rev-vdW-DF2//r2SCAN+rVV10 gives the reaction Hf* + 4 F* + CH3COOH(g) → Hf vacancy + HfF3(CH3COO)(g) + HF(g) at a top Hf atom (originally bonded to already come out onto the surface, 6.3 Å from its site, and has 6 F) on fluorinated (-111)-oriented slab of monoclinic HfO<sub>2</sub> with 18.3 × 10¹⁴ fluorine atoms per cm² (rebuilt surface, 1.31 nm² simulation cell) (remark: r2SCAN+rVV10 missed its lab check on which materials etch; the surface has many rebuilt forms, and lower ones may exist; the surface is metastable, as it has a lower form) an overall reaction energy per atom removed of 2.38 eV.
RPBE//r2SCAN+rVV10 predicts that the reaction Ga* + 3 Hhfac(g) → Ga vacancy holding 3 H + Ga(hfac)3(g) at a top Ga atom (originally bonded to 3 O) on unmodified β-Ga<sub>2</sub>O<sub>3</sub>(010) surface (cell area 1.37 nm²) (remark: r2SCAN+rVV10 missed its lab check on which materials etch; the surface is metastable, as it has a lower form) has an overall reaction energy per atom removed of -3.24 eV.